First-principles data

Q: What does r2SCAN+rVV10//rev-vdW-DF2 give for the surface step Si2H6* + F* → SiH3SiH2* + HF* on the Si-terminated (112) surface of tetragonal MoSi2 with 14.5 pre-adsorbed F per nm² (1.24 nm² cell) (remark: the same calculation in rev-vdW-DF2 missed its lab check on clean surfaces' barriers; the surface itself rearranges; an adsorbed state may be short-lived; the layer rearranges into a higher form than its reference, and a lower one may exist; the layer has a lower arrangement that the search missed; the barrier may be too high, as the path starts above the reactants' lowest state; may include a further rebuilding of the surface)?
A: The reverse reaction barrier with respect to separately adsorbed products is 1.35 eV.

Q: What does DFT (r2SCAN) give for vacancy-mediated Sn diffusion on the Sc sublattice in cubic O3Sc2 [Ia-3] (path: the lowest for long-range travel, charge -2) (remark: a rival form or path lies close; not checked against measurements)?
A: The lowest principal value of the elastic dipole difference, saddle point minus orientation-averaged ground state (positive = expansive) is -8.6 eV, the intermediate principal component of the activation elastic dipole, saddle point minus orientation-averaged ground state (positive if it expands the crystal) is 1.1 eV and the largest principal value of the saddle-point elastic dipole tensor relative to the orientationally averaged ground-state dipole tensor (positive for lattice expansion) is 14.9 eV.

Q: What does ωB97M-V//r2SCAN+rVV10 give for Cl2 on anatase TiO2(101) with a fluorinated surface of 5.2 terminal F and 5.2 bridging F per nm² (coverage 0.86 per nm², intact) (remark: not checked against measurements)?
A: The electronic adsorption energy ΔE_ads, exothermic negative is -0.25 eV.

Task: estimate the rev-vdW-DF2 result for the reaction Ru(EtCp)(dmpd)* → Ru(cyclo[C(CH2CH3)CCHCHCH])(dmpd)* + H* on Ru(10-15) precovered with 5.9 NH per nm² (1.69 nm² cell, dmpd: 2,4-dimethylpentadienyl) (remark: the layer rearranges into a higher form than its reference, and a lower one may exist; the search may have missed a lower arrangement of the layer).
Answer: carbon-hydrogen distance in the activated complex (bond being broken) 1.49 Å, magnitude of the TS imaginary frequency with the slab atoms held fixed 671 cm-1, Q_ads^TS (Bader, net) -0.75 e and zero-point energy contribution to the forward activation barrier -0.21 eV

Task: estimate the rev-vdW-DF2//r2SCAN+rVV10 result for the etch step (*N)2(*NH)Ge(NH2) + HF(g) + H2O(g) → (*N)2(*NH)GeF + H2O(g) + NH3(g) (HF replacing NH2, with H2O as the proton's relay; Ge in place of the reacting Si atom) on β-Si3N4(0001) slab capped with 6.0 NH2/nm² and 6.0 NH/nm² (1.50 nm² cell) (remark: r2SCAN+rVV10 missed its lab check on barriers).
Answer: reaction barrier measured from the adsorbed initial state 0.88 eV

Task: estimate the r2SCAN with semicore states result for an O atom (bonded to 4 In at 2.12 to 2.41 Å) in amorphous 5:1:3 indium-gallium-zinc oxide (defect-free, quenched sample 6) (remark: such values missed their lab check; a learned potential made the glass; the sign means little, as η is near 1).
Answer: ¹⁷O NMR quadrupolar coupling parameter C_Q -2.64 MHz

Task: estimate the LAK on r2SCAN geometries result for an O atom (bonded to 3 Ga; 3.63 Å from the defect) at an O vacancy (charge 0; the missing O was bonded to 3 Ga; nearest metals Ga at 1.7 Å, Ga at 1.7 Å, Ga at 2.1 Å, Ga at 3.1 Å and Ga at 3.2 Å) in amorphous Ga2O3 (remark: such values missed their lab check; a learned potential made the glass).
Answer: ¹⁷O NMR quadrupolar coupling parameter C_Q 4.74 MHz

Task: estimate the r2SCAN-D4//ωB97X-D3(BJ) result for the bimolecular gas-phase insertion step SiHCl + SiH(CH3)3 → CH3SiH(CH3)SiHClCH3.
Answer: enthalpy of reaction at 298 K -209.4 kJ mol⁻¹

Task: estimate the DFT (r2SCAN) result for cleavage fracture on (100) planes in BaO3Zr [Pm-3m] (cubic perovskite structure, cut between atomic planes 2.10 Å apart, with Zr and O outermost on one side and Ba and O on the other) (remark: may depend on the slab's thickness).
Answer: unrelaxed cleavage energy at full separation 2.559 J/m2

Q: What does r2SCAN on HSE06 geometries give for the Lu-Li pair (Lu_Hf–Li_i) in monoclinic HfO2 [P21/c] (charge +1, spin 1/2, about C1 symmetry, nucleus: Hf with 7 O at 2.04 to 2.22 Å, 2.14 Å from the atom with the most spin) (remark: the isotropic part lacks core polarization)?
A: The isotropic hyperfine coupling constant of ¹⁷⁷Hf is -17.2 MHz and the ¹⁷⁷Hf anisotropic hyperfine parameter b (A∥ = a + 2b) is -0.57 MHz.

Task: estimate the ωB97M-V//ωB97X-D3(BJ) result for the gas-phase dissociation SnH3(hmds)⁺ → SnH3⁺ + hmds (hmds: bis(trimethylsilyl)amido) (remark: not checked against measurements).
Answer: dissociation energy at 0 K 3.03 eV

Q: What does DFT (r2SCAN) give for Si incorporated on the La sublattice in hexagonal La2O3 (net spin 1 μB at charge 0 and 0 μB at charge -1, in a metastable form at charge -1) (remark: one charge is never the lowest (negative U); depends on the cell's size; the host also self-traps holes; such energies were too low in their lab check)?
A: The Eem^vert (h⁺ capture, initial q = -1) is 3.49 eV.

Task: estimate the r2SCAN+rVV10 result for initially bare GaAs(110), after adsorbing 17.7 Br per nm² (1.35 nm² cell) (remark: a lower structure may exist; a rebuilt layer, which a real surface needn't reach; this method missed its lab check on level shifts).
Answer: shift of the vacuum level from the unmodified surface, relative to the potential deep in the slab 0.57 eV

Task: estimate the harmonic transition-state theory on RPBE//rev-vdW-DF2 result for scission of surface-bound Al(CH3)3 into surface-bound Al(CH3)2 and CH3 on Mo(321) predosed with Al to 5.4 atoms/nm² (1.11 nm² cell) (remark: an adsorbed state may be short-lived; it may split as it lands; the barrier may be too low, as DFT didn't follow the whole path; may be too fast, as any rise to the separated fragments isn't counted).
Answer: log10 kf(200 °C) in s⁻¹ 12.2, log10 kf(300 °C) in s⁻¹ 12.3 and log10 kf(400 °C) in s⁻¹ 12.3

Task: estimate the optB88-vdW//rev-vdW-DF2 result for the dissociation of adsorbed SiH3N(CH3)2 into adsorbed SiH2N(CH3)2 and H on CO-precovered Ni/Si-terminated NiSi(111) (8.6 CO/nm²) (1.16 nm² cell) (remark: the same calculation in rev-vdW-DF2 missed its lab check on clean surfaces' barriers; the barrier may be too high, as the path starts above the reactants' lowest state; the surface itself rearranges; the layer rearranges into a higher form than its reference, and a lower one may exist).
Answer: ETS − E(gas-phase reactant) 0.37 eV

Q: What does TASK on r2SCAN+rVV10 geometries give for a shorted capacitor of polar (Pca21) Hf0.5Zr0.5O2 (001) between Ti-ended TiN(111) electrodes (8 cation planes thick, ordered alloy, rock-salt TiN strained to fit the film, abrupt single-domain model, polarization counted from cubic fluorite, with Ta in place of the metal of the electrode's first plane at its top interface) (remark: not checked against measurements; such voltages were far off in lab checks, mostly with the wrong sign)?
A: The built-in potential difference at zero D field (electron SBH, top minus bottom) is 0.59 V.

Q: What does DFT (r2SCAN) give for C_i diffusion in AlMo3 [Pm-3n] (at the highest saddle for diffusion in three dimensions, C next to 3 Mo and 2 Al)?
A: The Bader charge on C is -1.76 e and the C Bader volume is 11.1 Å³.

Q: What does r2SCAN on r2SCAN+rVV10 geometries give for a vacuum-separated ZrO2 (-111) slab containing 6 cation layers and constructed from the monoclinic structure (space group P21/c) (with 2 H2O taken up on each face, doped with 1 Al for Zr and 1 interstitial H per 44 Å² cell, dopants in the second cation layer) (remark: not checked against measurements)?
A: The energy to incorporate Al from α-Al₂O₃ and H2O while expelling monoclinic ZrO2 is 1.014 eV per Al.

Task: estimate the PW6B95-D3(BJ)//ωB97X-D3(BJ) result for the gas-phase ligand exchange MoCp2Cl2 + SiH3N(CH3)2 → Mo(N(CH3)2)Cp2Cl + SiH3Cl (remark: not checked against measurements).
Answer: enthalpy of reaction at 298 K 52.5 kJ mol⁻¹

Task: estimate the ωB97M-V without VV10//ωB97X-D3(BJ) result for gaseous SiCl3(hfac) (name: trichloro(hexafluoroacetylacetonato)silane) (remark: not checked against measurements).
Answer: electronic contribution to the mean static polarizability 19.8 Å³

Q: What does r2SCAN molecular dynamics give for the recoil ejection of Zn from the surface of fluorinated wurtzite ZnO(0001), with 5.6 bridging F per nm² (kick along the outward normal to the Zn atom, which has 3 Zn-O and 2 Zn-F bonds to the surface and lies 1.10 Å below the highest atom, 1.08 nm² cell at 0 K, one trajectory after a recoil of 5.727 eV, the departing fragment being the kicked atoms with any ligands that hung on them, less any that have broken away)?
A: The departing fragment's kinetic energy normal to the surface at 14.23 fs is 4.90 eV, the departing fragment's kinetic energy normal to the surface at 26.84 fs is 3.47 eV, the departing fragment's kinetic energy normal to the surface at 44.58 fs is 1.89 eV, the departing fragment's kinetic energy normal to the surface at 71.58 fs is 0.68 eV, the departing fragment's kinetic energy normal to the surface at 119.58 fs is 0.29 eV and the departing fragment's kinetic energy normal to the surface at 173.58 fs is 0.35 eV.

Task: estimate the optB88-vdW on rev-vdW-DF2 geometries result for an ordered monolayer of the thiol C6HF5S (R-SH → RS* + H*, R = pentafluorophenyl, H* on a surface anion) on pristine AlN(10-10) (3.24 molecules per nm², 2 per cell) (remark: this kind of calculation missed its lab check; such changes were mostly too negative).
Answer: change in work function after coating, taken as the vacuum-level step with band bending neglected 0.61 eV

Task: estimate the DFT (r2SCAN) result for InN (P63mc) with Te on 1.39% of the N sites (4.5×10²⁰ cm⁻³) (periodic array of neutral dopants, at the undoped r2SCAN lattice, no spin-orbit coupling) (remark: not checked against measurements).
Answer: calculated undoped band-gap energy Eg0 0.068 eV

Q: What does HISS give for V_Ga near the interface of HfO2 with the (110) face of GaAs (3.3 Å into the GaAs from interface 2, the lower (110) face of GaAs against HfO2, at a site bonded to 4 As, Fermi level at the VBM of GaAs, against α-Ga) (remark: one site in one model; a hybrid's energy for a metal is a doubtful reference; not checked against measurements)?
A: The E_f (q = 0) is 4.21 eV, the E_f (q = -2) is 4.95 eV and the E_f (q = -3) is 5.81 eV.

Q: What does DFT (r2SCAN) give for the Zr-vacancy pair (Zr_Y–Va_O) in bixbyite O3Y2 (charge +1, on the Y site with 6 O at 2.25 to 2.33 Å) (remark: such values missed their lab check, which had only other elements)?
A: The initial-state Y 3d core-level binding-energy shift relative to the perfect crystal, averaged over 2 atoms 2.8 Å from the defect center is 0.35 eV, the Y 3d binding energy shift relative to defect-free bulk in the initial-state approximation (single atom 3.1 Å from the defect centre) is 0.36 eV, the Y 3d binding energy shift relative to defect-free bulk in the initial-state approximation (single atom 3.6 Å from the defect centre) is 0.37 eV and the Y 3d binding energy shift relative to defect-free bulk in the initial-state approximation (single atom 3.9 Å from the defect centre) is 0.35 eV.

Task: estimate the rev-vdW-DF2//r2SCAN+rVV10 result for the etch step *Ni + *OH + HF(g) → *Ni-F + H2O(g) (HF turning OH into H2O; once the site has reacted with 1 HF) on clean NiO(100) surface (1.38 nm² cell) (remark: not checked against measurements; no Hubbard U).
Answer: energy of adsorption before the reaction step (negative if bound) -1.05 eV and net reaction energy including product desorption, relative to the separated reactants 0.43 eV

Task: estimate the DFT (r2SCAN) result for SiC [F-43m] (in uniaxial strain normal to (100), lateral lattice held) (remark: past the first instability in r2SCAN).
Answer: in-plane normal stress σ_[010] at σ_max (+ for tension) 3.24 GPa, in-plane normal stress component orthogonal to [010] at the stress maximum (positive if tensile) 3.24 GPa, d_min(Si–C) at peak stress (neighbor pairs of the unstrained lattice) 2.14 Å and largest separation of initially neighbouring silicon and carbon atoms at the highest stress reached 2.14 Å

Task: estimate the hybrid DFT (HSE06) result for the Te-vacancy pair (Te_P–Va_P) in zinc-blende GaP (charge +1, spin 1/2, about C1 symmetry, nucleus: Ga with 2 P at 2.41 to 2.43 Å, 1 Ga at 2.70 Å and 1 Te at 2.89 Å, 3.46 Å from the atom with the most spin) (remark: this charge is never the stable one).
Answer: spin density integrated over the atom's Voronoi cell 0.063 electrons, l = 0 projected spin population in the atom's PAW sphere 0.010 electrons, Np↑ − Np↓ in the atom's PAW sphere 0.022 electrons and d-orbital spin population in the atom's PAW sphere 0.011 electrons

Q: What does binary-encounter-Bethe (BEB) theory on G0W0 levels//ωB97X-D3(BJ) give for gaseous SiMeCl2 (name: dichloro(methyl)silicon) (remark: not checked against measurements)?
A: The ionization rate constant Kiz for Maxwellian electrons at Te = 2 eV is 3.3e-16 m³/s, the ionization rate constant Kiz for Maxwellian electrons at Te = 3 eV is 2.7e-15 m³/s, the ionization rate constant Kiz for Maxwellian electrons at Te = 5 eV is 1.8e-14 m³/s and the ionization rate constant Kiz for Maxwellian electrons at Te = 10 eV is 9.5e-14 m³/s.

Q: What does DFT (r2SCAN) give for AlN in the wurtzite structure with 4.17% C and 4.17% O anion substitution (stress-free, Al48C2N44O2 cell, uniform polarization reversal through the layered hexagonal structure) (remark: the same calculation in r2SCAN+rVV10 missed its lab check; real films switch at far lower fields)?
A: The forward-switching intrinsic Ec, from the steepest gradient of the energy–polarization path is 28.3 MV/cm and the intrinsic coercive field from max. dE/dP along the path, backward switching is 28.8 MV/cm.

Q: What does DFT (r2SCAN) give for an O atom (bonded to 2 In and 1 Zn; to 3 In and 1 Zn without the defect; 1.64 Å from the defect) at interstitial H (charge -1; as a hydroxyl; nearest metals In at 2.6 Å, Zn at 2.6 Å, In at 2.6 Å, In at 2.9 Å and Zn at 2.9 Å) in indium zinc oxide (amorphous, 1 In per 1 Zn) (remark: such values missed their lab check; a learned potential made the glass; metals trap two of the electrons, and in HSE06 such forms are almost never as stable as charge +1; includes a lasting rearrangement of the glass)?
A: The ¹⁷O NMR quadrupolar coupling parameter C_Q is 2.25 MHz and the ηQ is 0.13.

Q: What does hybrid DFT (HSE06) give for the Ge-Mg pair (Ge_Al–Mg_Al) in alpha-Al2O3 (in its lowest form at each charge) (remark: not checked against measurements)?
A: The lowest principal elastic dipole moment at charge 0 (positive sign: defect expands the lattice) is 7.5 eV, the second-largest principal component of the elastic dipole tensor for charge state 0 (positive if the defect expands the lattice) is 9.0 eV and the largest principal value of the elastic dipole tensor in charge state 0 (positive for lattice expansion) is 9.0 eV.